Q: What does DFT-r2SCAN give for Pt<sub>5</sub>Ni<sub>6</sub>Ge (Immm)?
A: The mean Bader atomic volume of nickel is 10.1 Å^3, the mean Bader atomic volume of platinum is 16.5 Å^3 and the mean Bader atomic volume of germanium is 12.4 Å^3.

Task: estimate the DFT-r2SCAN result for Zn<sub>3</sub>Ag<sub>2</sub>Ba (Cmcm).
Answer: mean Bader atomic volume of barium 28.2 Å^3, mean Bader atomic volume of silver 22.0 Å^3 and mean Bader atomic volume of zinc 18.8 Å^3

Q: What does DFT-r2SCAN give for SrCa3Ag (P21/m)?
A: The mean Bader atomic volume of strontium is 32.8 Å^3, the mean Bader atomic volume of calcium is 32.6 Å^3 and the mean Bader atomic volume of silver is 66.9 Å^3.

Q: What does r2SCAN+rVV10 give for ZrAg<sub>3</sub>RbSe<sub>4</sub> (P-43m)?
A: The mean Bader atomic volume of rubidium is 30.1 Å^3, the mean Bader atomic volume of silver is 26.7 Å^3, the mean Bader atomic volume of zirconium is 14.8 Å^3 and the mean Bader atomic volume of selenium is 37.1 Å^3.

Task: estimate the DFT-r2SCAN result for Zn<sub>3</sub>Pd<sub>2</sub>Zr (P6/mmm).
Answer: mean Bader atomic volume of zirconium 16.3 Å^3, mean Bader atomic volume of palladium 18.4 Å^3 and mean Bader atomic volume of zinc 14.0 Å^3

Task: estimate the DFT-r2SCAN result for Nb<sub>4</sub>Ta<sub>5</sub>Hf (P4/mmm).
Answer: mean Bader atomic volume of hafnium 16.9 Å^3, mean Bader atomic volume of tantalum 19.7 Å^3 and mean Bader atomic volume of niobium 17.2 Å^3

Task: estimate the r2SCAN+rVV10 result for GaLa<sub>3</sub>N (Imma).
Answer: mean Bader atomic volume of lanthanum 24.9 Å^3, mean Bader atomic volume of gallium 39.1 Å^3 and mean Bader atomic volume of nitrogen 14.4 Å^3

Task: estimate the DFT-r2SCAN result for Y4AlTe (Pnma).
Answer: mean Bader atomic volume of yttrium 22.6 Å^3, mean Bader atomic volume of aluminum 41.9 Å^3 and mean Bader atomic volume of tellurium 43.0 Å^3

Q: What does r2SCAN+U+rVV10 give for Na4CoBr6 (Cc)?
A: The mean Bader atomic volume of sodium is 10.5 Å^3, the mean Bader atomic volume of cobalt is 13.8 Å^3 and the mean Bader atomic volume of bromine is 45.4 Å^3.

Task: estimate the DFT-r2SCAN result for Al<sub>2</sub>InHf<sub>9</sub> (P4/mmm).
Answer: mean Bader atomic volume of hafnium 19.8 Å^3, mean Bader atomic volume of indium 26.0 Å^3 and mean Bader atomic volume of aluminum 21.5 Å^3

Q: What does DFT-r2SCAN give for CoMn<sub>3</sub>Sc<sub>2</sub> (Cmcm)?
A: The mean Bader atomic volume of scandium is 11.7 Å^3, the mean Bader atomic volume of manganese is 17.3 Å^3 and the mean Bader atomic volume of cobalt is 18.8 Å^3.

Task: estimate the DFT-r2SCAN result for Sc3AgAl (Cmcm).
Answer: mean Bader atomic volume of scandium 14.8 Å^3, mean Bader atomic volume of silver 28.7 Å^3 and mean Bader atomic volume of aluminum 29.6 Å^3

Q: What does DFT-r2SCAN give for C36 ScFe2 (P63/mmc)?
A: The mean Bader atomic volume of scandium is 11.1 Å^3 and the mean Bader atomic volume of iron is 16.3 Å^3.

Task: estimate the DFT-r2SCAN result for Li5InCl8 (F-43m).
Answer: mean Bader atomic volume of lithium 3.7 Å^3, mean Bader atomic volume of indium 17.5 Å^3 and mean Bader atomic volume of chlorine 32.2 Å^3

Q: What does r2SCAN+rVV10 give for C6H4N2O4 (P21/c)?
A: The mean Bader atomic volume of carbon is 10.4 Å^3, the mean Bader atomic volume of hydrogen is 5.2 Å^3, the mean Bader atomic volume of oxygen is 15.5 Å^3 and the mean Bader atomic volume of nitrogen is 6.9 Å^3.

Q: What does DFT-r2SCAN give for Sn<sub>3</sub>Cu<sub>2</sub>Sr<sub>2</sub> (Cmcm)?
A: The mean Bader atomic volume of strontium is 19.7 Å^3, the mean Bader atomic volume of copper is 18.9 Å^3 and the mean Bader atomic volume of tin is 33.4 Å^3.

Task: estimate the DFT-r2SCAN result for CaBi2O4 (Pnma).
Answer: mean Bader atomic volume of calcium 12.0 Å^3, mean Bader atomic volume of bismuth 20.7 Å^3 and mean Bader atomic volume of oxygen 14.6 Å^3

Q: What does DFT-r2SCAN give for AlMg<sub>7</sub> (I4/mmm)?
A: The mean Bader atomic volume of magnesium is 16.6 Å^3 and the mean Bader atomic volume of aluminum is 57.2 Å^3.

Q: What does DFT-r2SCAN give for Zn<sub>3</sub>PtBa<sub>3</sub> (C2/m)?
A: The mean Bader atomic volume of barium is 31.9 Å^3, the mean Bader atomic volume of platinum is 30.6 Å^3 and the mean Bader atomic volume of zinc is 29.2 Å^3.

Q: What does DFT-r2SCAN give for Sc<sub>5</sub>Ge<sub>3</sub> (I4/mcm)?
A: The mean Bader atomic volume of scandium is 13.3 Å^3 and the mean Bader atomic volume of germanium is 30.8 Å^3.

Q: What does DFT-r2SCAN give for Ho3CuSiSe7 (P6_3)?
A: The mean Bader atomic volume of holmium is 16.2 Å^3, the mean Bader atomic volume of copper is 14.1 Å^3, the mean Bader atomic volume of silicon is 7.8 Å^3 and the mean Bader atomic volume of selenium is 29.0 Å^3.

Task: estimate the DFT-r2SCAN result for In<sub>2</sub>Rh<sub>3</sub>V (P4/mmm).
Answer: mean Bader atomic volume of vanadium 9.7 Å^3, mean Bader atomic volume of rhodium 17.8 Å^3 and mean Bader atomic volume of indium 15.1 Å^3

Task: estimate the DFT-r2SCAN result for AlAu<sub>8</sub>Cu<sub>2</sub> (C2/m).
Answer: mean Bader atomic volume of copper 11.2 Å^3, mean Bader atomic volume of gold 18.6 Å^3 and mean Bader atomic volume of aluminum 7.5 Å^3

Q: What does DFT-r2SCAN give for Pd2MnIn (P4/mmm)?
A: The mean Bader atomic volume of palladium is 18.7 Å^3, the mean Bader atomic volume of manganese is 12.1 Å^3 and the mean Bader atomic volume of indium is 15.7 Å^3.

Task: estimate the DFT-r2SCAN result for Zn<sub>2</sub>Ni<sub>21</sub>B<sub>20</sub> (I4/mmm).
Answer: mean Bader atomic volume of nickel 9.7 Å^3, mean Bader atomic volume of zinc 11.7 Å^3 and mean Bader atomic volume of boron 6.7 Å^3

Task: estimate the r2SCAN+U result for SrV2(P2O7)2 (P-1).
Answer: mean Bader atomic volume of strontium 18.2 Å^3, mean Bader atomic volume of vanadium 7.9 Å^3, mean Bader atomic volume of phosphorus 2.8 Å^3 and mean Bader atomic volume of oxygen 15.3 Å^3

Q: What does DFT-r2SCAN give for Sn<sub>2</sub>InLa<sub>2</sub> (P4/mbm)?
A: The mean Bader atomic volume of lanthanum is 25.8 Å^3, the mean Bader atomic volume of indium is 33.6 Å^3 and the mean Bader atomic volume of tin is 33.7 Å^3.

Task: estimate the DFT-r2SCAN result for ZnSrOTe (Pnma).
Answer: mean Bader atomic volume of strontium 19.2 Å^3, mean Bader atomic volume of zinc 14.0 Å^3, mean Bader atomic volume of oxygen 16.3 Å^3 and mean Bader atomic volume of tellurium 45.4 Å^3

Task: estimate the DFT-r2SCAN result for PuPa<sub>4</sub>O<sub>10</sub> (R-3m).
Answer: mean Bader atomic volume of protactinium 16.0 Å^3, mean Bader atomic volume of plutonium 17.1 Å^3 and mean Bader atomic volume of oxygen 12.3 Å^3

Q: What does r2SCAN+rVV10 give for CsPaOBr4 (C2/m)?
A: The mean Bader atomic volume of cesium is 36.9 Å^3, the mean Bader atomic volume of protactinium is 18.0 Å^3, the mean Bader atomic volume of oxygen is 16.7 Å^3 and the mean Bader atomic volume of bromine is 38.6 Å^3.

Task: estimate the DFT-r2SCAN result for Al<sub>4</sub>Ce<sub>3</sub>Si<sub>6</sub> (P-3m1).
Answer: mean Bader atomic volume of cerium 21.8 Å^3, mean Bader atomic volume of aluminum 8.4 Å^3 and mean Bader atomic volume of silicon 29.0 Å^3

Q: What does DFT-r2SCAN give for Pd<sub>5</sub>Ge (C2/m)?
A: The mean Bader atomic volume of palladium is 15.5 Å^3 and the mean Bader atomic volume of germanium is 12.3 Å^3.